Calculated properties

Q: What does AM05 give for a Ca dopant on a Sr site (CaSr) in Sr₂TiNbO₆ (strontium titanium niobium oxide) (No. 87) (1 out of 6)?
A: The average DOS within approximately ±0.4 eV of the Fermi level is 0.212 states/eV per atom.

Task: estimate the PBE result for RuIr3O8 (Cmmm).
Answer: average DOS within approximately ±0.4 eV of the Fermi level 0.474 states/eV per atom

Q: What does r²SCAN give for face-centered cubic Pt?
A: The average DOS within approximately ±0.4 eV of the Fermi level is 1.463 states/eV per atom, the shear modulus (VRH average) is 53.54 GPa, the E_VRH is 150.8 GPa, the elastic tensor component C11 is 334.8 GPa, the elastic tensor component C12 is 243.1 GPa and the elastic tensor component C44 is 59.38 GPa.
Experiment gives it a shear modulus of 61 GPa (fcc), a Young's modulus of 168 GPa (fcc), a C11 of 347 GPa (fcc), a C12 of 251 GPa (fcc) and a C44 of 76 GPa (fcc).

Task: estimate the PBE result for the Au-Al-Zn compound Au₄Al₅Zn₃ (No. 111).
Answer: average DOS within approximately ±0.4 eV of the Fermi level 0.348 states/eV per atom

Task: estimate the LAK result for Te substituting for P in LaRu2P2 (I4/mmm) (1 in 10).
Answer: average DOS within approximately ±0.4 eV of the Fermi level 0.447 states/eV per atom

Task: estimate the PBE result for a Sn dopant on a Sb site (SnSb) in Ga₃SbS₄ (No. 139) (1 out of 4).
Answer: average DOS within approximately ±0.4 eV of the Fermi level 0.407 states/eV per atom

Q: What does PBE give for S substituting for As in SrCu4As2 (R-3m) (7.14% S)?
A: The average DOS within approximately ±0.4 eV of the Fermi level is 0.225 states/eV per atom.

Q: What does PBEsol give for Ni substituting for Co (12-fold site) in VWCo2Si2 (Pmc21) (25% Ni)?
A: The average DOS within approximately ±0.4 eV of the Fermi level is 0.726 states/eV per atom.

Task: estimate the GFN1-xTB (tight binding) result for diamond-cubic Ge (Fd-3m).
Answer: average DOS within approximately ±0.4 eV of the Fermi level 0.058 states/eV per atom

Task: estimate the TPSS result for WMo3N4 (P-3m1).
Answer: average DOS within approximately ±0.4 eV of the Fermi level 0.413 states/eV per atom

Q: What does r²SCAN give for a neutral Nb-on-Ta antisite (site 2 of 2) in TiTa2NbC4 (R3m) (32-atom cell)?
A: The average DOS within approximately ±0.4 eV of the Fermi level is 0.311 states/eV per atom.

Q: What does r²SCAN give for TiZr3SSe7 (P3m1)?
A: The average DOS within approximately ±0.4 eV of the Fermi level is 0.129 states/eV per atom.

Q: What does PBEsol give for Mn substituting for Fe (next to 8 Fe) in Fe9Co7 (Pm-3m) (5.56% Mn)?
A: The average DOS within approximately ±0.4 eV of the Fermi level is 0.737 states/eV per atom, the spin polarization near the Fermi level is -31.45 %, the total spin magnetic moment of the cell is 72.22 μB and the largest single-site spin moment (m_max) is 2.727 μB.

Task: estimate the optB88-vdW result for ordered Zr₀.₅Ti₀.₅N (No. 166).
Answer: average DOS within approximately ±0.4 eV of the Fermi level 0.395 states/eV per atom

Q: What does BLYP give for a neutral Ge vacancy (VGe) in GeSb₂Se₄ (No. 166) (periodic cell with 28 atoms)?
A: The average DOS within approximately ±0.4 eV of the Fermi level is 0.383 states/eV per atom.

Q: What does r²SCAN give for HfTiV2O8 (Cmm2)?
A: The average DOS within approximately ±0.4 eV of the Fermi level is 0.276 states/eV per atom, the spin polarization near the Fermi level is 99.42 % and the largest single-site spin moment (m_max) is 1.071 μB.

Task: estimate the r2SCAN+rVV10 result for the Ti-Ta-Nb-Al compound TiTaNbAl₉ (No. 8).
Answer: average DOS within approximately ±0.4 eV of the Fermi level 0.255 states/eV per atom

Task: estimate the LDA result for BaSrRuSnO6 (I-4).
Answer: average DOS within approximately ±0.4 eV of the Fermi level 0.401 states/eV per atom, spin polarization near the Fermi level -65.05 % and largest single-site spin moment (m_max) 1.013 μB

Task: estimate the MS2 result for the Ag-Au-Sn compound Ag₃Au₃Sn₂ (No. 187) (remark: doubtful).
Answer: average DOS within approximately ±0.4 eV of the Fermi level 0.271 states/eV per atom

Q: What does LDA give for ZrWS₂Se₂ (No. 156)?
A: The average DOS within approximately ±0.4 eV of the Fermi level is 0.254 states/eV per atom.

Task: estimate the WC result for the W-Au compound W₃Au (No. 225).
Answer: average DOS within approximately ±0.4 eV of the Fermi level 1.031 states/eV per atom

Task: estimate the rev-vdW-DF2 result for Si4C3Sn (Cm).
Answer: average DOS within approximately ±0.4 eV of the Fermi level 0.164 states/eV per atom

Q: What does r²SCAN give for a Mn dopant on a W site (MnW) in W-Re compound WRe (No. 65) (Mn doping level: 25%)?
A: The average DOS within approximately ±0.4 eV of the Fermi level is 0.669 states/eV per atom, the spin polarization near the Fermi level is 10.14 %, the total spin magnetic moment of the cell is 3.06 μB and the largest single-site spin moment (m_max) is 3.188 μB.

Q: What does LDA give for a Sc dopant on a Nb site (ScNb) in NbSiC₂ (No. 186) (1 out of 8)?
A: The average DOS within approximately ±0.4 eV of the Fermi level is 0.346 states/eV per atom.